monoclinic lithium lanthanum niobium oxide (LiLa2NbO6) (P21/c), (010)-oriented surface, 8.6 Å thin film by HSE -> electron affinity 1.54 eV